Calculated properties

At the r²SCAN level, an O atom (neighbours Ga at 1.83 Å (which has 4 O), In at 2.12 Å (5 O), In at 2.14 Å (6 O); 3.62 Å from the defect) at an O vacancy (charge 0; the missing O was bonded to 2 In and 1 Ga; nearest metals Ga at 1.6 Å, In at 2.0 Å, In at 2.6 Å, In at 2.9 Å and In at 3.7 Å) in amorphous indium gallium oxide with an atomic In:Ga ratio of 3:1 (remark: such values missed their lab check; a learned potential made the glass) shows a quadrupole coupling C_Q of ¹⁷O of 5.57 MHz and a field-gradient asymmetry η of 0.31. According to HSE06 on r²SCAN+rVV10 geometries, Ge-doped t-ZrO2 (P42/nmc, 6.25% Ge on cation sites) (lattice-matched to the polar phase's (111) plane under -1% biaxial strain, own minimum-energy orientation, cation disorder from a single Zr30Ge2O64 SQS) (remark: not checked against measurements) has a highest filled level relative to the polar Pca21 film's (aligned at the anions) of -0.10 eV and a lowest empty level relative to the polar Pca21 film's (aligned at the anions) of 0.29 eV. At the r²SCAN+rVV10 level, trimethyl(pyrrolidino)silane adsorbed on amorphous SiO2 with 4.1 OH per nm² (coverage 0.69 per nm², reacted: SiC7H18N (with H from the surface, unbound)) (remark: this method missed its lab check; one small patch, and a learned potential made the glass; the surface is metastable, as it has a lower form; other products may be lower) shows a reactive adsorption energy from the gas (negative if exothermic) of -1.19 eV. According to scalar-relativistic Hartree-Fock, an isolated pair of neutral Ne and Tc atoms (lowest electronic state found, relative to the separate atoms) (remark: not checked against measurements) has an interaction energy (0.2 Å apart) of 8136.5 eV, an interaction energy (0.25 Å apart) of 5049.4 eV, an interaction energy (0.3 Å apart) of 3287.6 eV, an interaction energy (0.35 Å apart) of 2246.0 eV, an interaction energy (0.4 Å apart) of 1601.1 eV and an interaction energy (0.45 Å apart) of 1175.8 eV. At the ωB97M-V//ωB97X-D3(BJ) level, the gas-phase dissociative electron attachment e⁻ + In(vinyl) → In⁻ + C2H3 (remark: not checked against measurements; an atom's spin-orbit lowering may be too small) shows a thermochemical threshold energy at 0 K of 2.34 eV. According to r²SCAN+rVV10, a parallel bilayer of PtSe2 on ZrS2 midway between AbC AbC and AbC BcA stacking (sites labeled bottom to top, uppercase for anions and lowercase for cations, strained to the same lattice parameter) (remark: not checked against measurements) has an energy relative to AbC AbC stacking of 24.25 meV per unit cell, an interlayer spacing between the facing atomic planes of 3.179 Å and an electrostatic potential step (vacuum above minus below) of 57.1 mV. At the scalar-relativistic r²SCAN level, an isolated pair of neutral F and Cr atoms (lowest electronic state found, the interaction energy over the bare nuclei's repulsion) (remark: not checked against measurements) shows a screening function (0.125 Å apart) of 0.426, a screening function (0.15 Å apart) of 0.372, a screening function (0.2 Å apart) of 0.283, a screening function (0.25 Å apart) of 0.220, a screening function (0.3 Å apart) of 0.175 and a screening function (0.35 Å apart) of 0.143. According to LAK, AlGeNa in P4/nmm (after r2SCAN structural relaxation) has a ballistic conductance per area (across the (001) plane) of 0.0181 ×10¹⁵ S/m², a ballistic conductance per area (across the (100) plane) of 0.0933 ×10¹⁵ S/m², a ballistic conductance per area (across the (110) plane) of 0.103 ×10¹⁵ S/m², a ballistic conductance per area (across the (101) plane) of 0.0836 ×10¹⁵ S/m² and a ballistic conductance per area (across the (111) plane) of 0.0965 ×10¹⁵ S/m². At the RPBE//rev-vdW-DF2 level, Ta(CO)4 adsorbed on the Al-terminated Al3Ta(110) surface (remark: the same calculation in rev-vdW-DF2 missed its lab check) shows a formation energy (against Ta(s), CH4(g), H2O(g) and H2(g)) of 7.51 eV. At the B2GP-PLYP-D3(BJ)//ωB97X-D3(BJ) level, the gas-phase ion-pair formation e⁻ + AsMe2(NCO) → AsMe2⁺ + NCO⁻ + e⁻ (remark: not checked against measurements) shows a thermochemical threshold energy at 0 K of 7.84 eV. At the r²SCAN level, an O atom (bonded to 1 In, 1 Ga and 1 Zn; to 1 In and 2 Ga without the defect; 1.88 Å from the defect) at an O vacancy (charge +2; the missing O was bonded to 2 In, 1 Ga and 1 Zn; nearest metals Ga at 2.0 Å, In at 2.1 Å, In at 2.5 Å, Zn at 2.6 Å and Zn at 3.2 Å) in a-In–Ga–Zn–O with cation ratio In:Ga:Zn = 4:2:3 (remark: not checked against measurements; a learned potential made the glass; without the cell's charged background, about 0.2 eV higher per unit of positive charge; with the core hole its sign may differ) shows an initial-state O 1s binding-energy shift (relative to its element's mean in the defect-free film) of -0.12 eV and an initial-state O 1s binding-energy shift (relative to the same atom without the defect) of 0.12 eV. According to r²SCAN+rVV10, the band of the scissor of BH2 bonded to two Si (one mode per cell) at the reacting site after the step BH3(g) + H* → BH2* + H2(g) (at a surface Si atom) on H-terminated Si(001)-(2×1) (cell area 2.4 nm²) (remark: not checked against measurements; this method's intensities are noisy on Si and Ge, and weak ones by twofold or more; the product may have lower forms) has an infrared intensity (per cell, field normal to the surface) of 5.2 km/mol. At the rev-vdW-DF2 level, tBuNH2 adsorbed on bare Co(0001) (molecularly adsorbed at 1.19 per nm²) (remark: the same calculation in r2SCAN+rVV10 missed its lab check) shows an adsorption energy (negative if bound) of -1.13 eV. At the B2GP-PLYP-D3(BJ)//ωB97X-D3(BJ) level, the reaction CrO(OH)(g) + e⁻ → CrO(g) + OH⁻(g) (remark: not checked against measurements; spin-contaminated) shows a thermochemical threshold energy at 0 K of 3.27 eV. At the ωB97X-D3(BJ) level, gaseous CF3CH=CHCF3 (name: (E)-1,1,1,4,4,4-hexafluoro-2-butene) shows a Hirshfeld charge on each F atom of -0.08 e, a Hirshfeld charge on each C atom that bears no H of 0.22 e and a Hirshfeld charge on each CH group of 0.01 e. According to LDA, h-AlN (layers fixed flat) with 50% Sc on the cation sublattice in fully substituted c-axis columns (Al24Sc24N48 cell at its equilibrium lattice parameters) (remark: not checked against measurements) has an energy relative to the wurtzite phase of 8.4 meV per formula unit. According to RPBE//rev-vdW-DF2, CH2C(CH)O(ads) → CH2CO(ads) + CH(ads) on Ni(111) has an activation barrier from the adsorbed reactant of 0.49 eV. According to ωB97M-V//PBE0-D3(BJ), the gas-phase reaction Fe(triaz)2 → Fe(triaz) + triaz (triaz: 1,3-diisopropyltriazenido) (remark: not checked against measurements; a ground state's spin is unsure) has a bond dissociation enthalpy at 298 K of 408.2 kJ/mol, a Gibbs energy of reaction at 298 K and 1 bar of 352 kJ/mol, a Gibbs energy of reaction at 500 K and 1 bar of 311 kJ/mol and a Gibbs energy of reaction at 700 K and 1 bar of 270 kJ/mol. At the r²SCAN level, a Ga atom (neighbours O at 1.81, 1.82, 1.84 and 1.92 Å; nearest metal Ga at 2.95 Å; 2.69 Å from the defect) at an O vacancy holding two H (charge +1; as unbonded H and H on metal; the missing O was bonded to 3 Ga; nearest metals Ga at 1.7 Å, Ga at 2.1 Å, Ga at 2.5 Å, Ga at 3.0 Å and Ga at 3.4 Å) in amorphous gallium zinc oxide with an atomic Ga:Zn ratio of 5:1 (remark: a learned potential made the glass; this method's Ga and In couplings were 30 to 70% too small in two measured radicals; the isotropic part lacks core polarization; this form is never the stable one in HSE06) shows an isotropic ⁶⁹Ga hyperfine coupling of -33.8 MHz, a principal ⁶⁹Ga hyperfine value (smallest in size) of -32.9 MHz, a principal ⁶⁹Ga hyperfine value (middle in size) of -33.9 MHz and a principal ⁶⁹Ga hyperfine value (largest in size) of -34.4 MHz. According to LAK on r²SCAN geometries, an O atom (bonded to 1 In and 2 Zn; to 1 In, 1 Ga and 2 Zn without the defect; 3.46 Å from the defect) at an O vacancy holding one H (charge -1; as H on metal; the missing O was bonded to 1 In, 2 Ga and 1 Zn; nearest metals Zn at 1.6 Å, In at 2.0 Å, Ga at 2.3 Å, In at 3.2 Å and Ga at 3.4 Å) in low-density non-crystalline InGaZnO4 (mass density 5.24 g/cm³) (remark: such values missed their lab check; a learned potential made the glass; it may ionize in a larger cell; metals trap two of the electrons, and in HSE06 such forms are almost never as stable as charge +1) has a quadrupole coupling C_Q of ¹⁷O of 3.99 MHz. At the RPBE on r²SCAN+rVV10 geometries level, (001)-oriented polar orthorhombic Hf0.5Zr0.5O2 (space group Pca2_1) between short-circuited (110)-oriented tungsten electrodes (8 cation planes thick, ordered alloy, bcc W strained to fit the film, abrupt single-domain model, polarization counted from cubic fluorite, with 1/2 O removed for each outermost cation at its top interface, at the top electrode) (remark: the same calculation in r2SCAN+rVV10 missed its lab check; includes any change in the interface's bonding) shows a change in the electron barrier on polarization switching (pointing away from the electrode minus toward it) of 0.52 eV. According to rev-vdW-DF2, Al(CH3)3 adsorbed on the CH3-precovered Al-terminated RuAl(100) surface (2.8 CH3/nm²) (surface cell area 1.07 nm²) has a shortest bond from adsorbate Al to surface Al of 2.60 Å, a shortest bond from adsorbate Al to surface Ru of 2.69 Å, a shortest bond from adsorbate C to surface Al of 2.24 Å and a longest Al-C bond length within the adsorbate of 2.13 Å. According to ωB97M-V without VV10//ωB97X-D3(BJ), gaseous SnFBr2 (name: dibromofluorotin) (remark: not checked against measurements) has a mean static electronic polarizability of 12.9 Å³. At the r²SCAN level, B2 AgMg (remark: not checked against measurements) shows an electron-phonon coupling constant λ of 0.234, a transport electron-phonon coupling constant λ_tr of 0.246 and a logarithmic average phonon energy ω_log of 12.7 meV.